Calculated properties

Compound; Case; Method; Remark; r_min(E = 1000 eV) [angstrom]; r_min(E = 3000 eV) [angstrom]
neutral Ca atom interacting with a neutral I atom in vacuum; energies in the center-of-mass system, collision at zero impact parameter, lowest state found; scalar-relativistic LDA; not checked against measurements; 0.607; 0.416